| Crystal | Symmetry | System | Theory | Result | experiment |
|---|---|---|---|---|---|
| ZrGa15Bi8P8 | C2 | - | r2SCAN+rVV10 | density ρ 6.26 g/cc; energy above the convex hull of competing phases 148 meV atom⁻¹; cohesion energy 3.31 eV atom⁻¹ | - |
| ordered GaTe0.5Se0.5 | R3m, rhombohedral | - | r2SCAN+rVV10 | density ρ 5.21 g/cc; energy above the convex hull of competing phases 33 meV atom⁻¹; cohesion energy 3.32 eV atom⁻¹ | - |
| ZnTiF6 | R-3 | - | r²SCAN | density ρ 3.65 g/cc; energy above the convex hull of competing phases -49 meV atom⁻¹; cohesion energy 4.71 eV atom⁻¹ | - |
| Ca2ZrO4 | Pbam, orthorhombic | - | r2SCAN+rVV10 | density ρ 4.26 g/cc; energy above the convex hull of competing phases -6 meV atom⁻¹; cohesion energy 6.66 eV atom⁻¹ | - |
| Ga2SnTe | I-42d, tetragonal | - | r²SCAN | density ρ 5.34 g/cc; energy above the convex hull of competing phases 36 meV atom⁻¹; cohesion energy 2.98 eV atom⁻¹ | - |
| LaSn2 | Cmmm, orthorhombic | - | r²SCAN | density ρ 7.01 g/cc; energy above the convex hull of competing phases 11 meV atom⁻¹; cohesion energy 4.17 eV atom⁻¹; electronic density of states at the Fermi level N(EF) 0.44 per eV per atom | - |
| Sc5Au2Sb | I4/mcm | - | r²SCAN | density ρ 7.03 g/cc; energy above the convex hull of competing phases 30 meV atom⁻¹; cohesion energy 4.49 eV atom⁻¹; electronic density of states at the Fermi level N(EF) 0.89 per eV per atom | - |
| zinc-blende ZnTe | - | - | r2SCAN+rVV10 | density ρ 5.70 g/cc; energy above the convex hull of competing phases -363 meV atom⁻¹; cohesion energy 2.63 eV atom⁻¹ | density 5.65 g/cm³ (zincblende, 300 K), cohesive energy 109 kcal/mol, or 2.36 eV per atom |
| K3BiAs6Se12 | P-3, trigonal | - | r2SCAN+rVV10 | density ρ 4.56 g/cc; energy above the convex hull of competing phases -14 meV atom⁻¹; cohesion energy 3.05 eV atom⁻¹ | - |
| Ba9Ca17SnO27 | P3m1, trigonal | without spin polarization | r2SCAN0 | density ρ 4.73 g/cc | - |
| ordered GaTe0.25Se0.75 | Cm, monoclinic | - | r2SCAN+rVV10 | density ρ 5.12 g/cc; energy above the convex hull of competing phases 13 meV atom⁻¹; cohesion energy 3.44 eV atom⁻¹ | - |
| Ti3Cu2O | P4132, cubic | - | GGA-PBEsol | density ρ 6.50 g/cc; energy above the convex hull of competing phases 18 meV atom⁻¹; electronic density of states at the Fermi level N(EF) 0.89 per eV per atom | - |
| ordered Ba2GeTe2.5Se1.5 | P1, triclinic | - | r2SCAN+rVV10 | density ρ 5.35 g/cc; energy above the convex hull of competing phases 14 meV atom⁻¹; cohesion energy 4.08 eV atom⁻¹ | - |
| La6Fe9Al5 | I4/mcm, tetragonal | - | r²SCAN | density ρ 5.90 g/cc; energy above the convex hull of competing phases 35 meV atom⁻¹; cohesion energy 4.38 eV atom⁻¹; electronic density of states at the Fermi level N(EF) 0.87 per eV per atom | - |
| ZnSiSb2 | I-42d | no spin | r2SCAN+rVV10 | density ρ 5.16 g/cc; cohesion energy 3.02 eV atom⁻¹ | - |
| T′-La2CuO4 | I4/mmm | - | r²SCAN | density ρ 6.69 g/cc; energy above the convex hull of competing phases -7 meV atom⁻¹; cohesion energy 6.18 eV atom⁻¹ | La2CuO4 (Cmce): density 7.03 g/cm³ (single crystal, annealed in N2) |
| Rb4CuSi2O7 | P-1, triclinic | - | r²SCAN | density ρ 3.68 g/cc; energy above the convex hull of competing phases 1 meV atom⁻¹; cohesion energy 4.83 eV atom⁻¹ | - |
| Mn3Pt7 | Cmmm | - | r²SCAN | density ρ 17.00 g/cc; energy above the convex hull of competing phases 5 meV atom⁻¹; cohesion energy 5.49 eV atom⁻¹; electronic density of states at the Fermi level N(EF) 0.60 per eV per atom | - |
| UCo5 | R-3m | - | r²SCAN | density ρ 11.23 g/cc; cohesion energy 4.87 eV atom⁻¹; electronic density of states at the Fermi level N(EF) 0.85 per eV per atom | - |
| ZrZn | Pm-3m, cubic | - | r²SCAN | density ρ 7.08 g/cc; energy above the convex hull of competing phases -30 meV atom⁻¹; cohesion energy 3.89 eV atom⁻¹; electronic density of states at the Fermi level N(EF) 0.16 per eV per atom | - |
| Nb2Cr2C3 | R-3m, rhombohedral | - | r2SCAN+rVV10 | density ρ 6.92 g/cc; energy above the convex hull of competing phases 42 meV atom⁻¹; cohesion energy 6.66 eV atom⁻¹; electronic density of states at the Fermi level N(EF) 0.27 per eV per atom | - |
| Tb4As3Se | I4/mmm | - | r2SCAN+rVV10 | density ρ 8.03 g/cc; energy above the convex hull of competing phases 1 meV atom⁻¹; electronic density of states at the Fermi level N(EF) 0.20 per eV per atom | - |
| Ag16PtIn15Te24Se8 | P1, triclinic | - | r2SCAN+rVV10 | density ρ 6.02 g/cc; energy above the convex hull of competing phases 41 meV atom⁻¹; cohesion energy 3.11 eV atom⁻¹; electronic density of states at the Fermi level N(EF) 0.00 per eV per atom | - |
| TiTa4W3 | Pmmm, orthorhombic | - | r²SCAN | density ρ 16.23 g/cc; energy above the convex hull of competing phases 22 meV atom⁻¹; cohesion energy 7.59 eV atom⁻¹; electronic density of states at the Fermi level N(EF) 0.84 per eV per atom | - |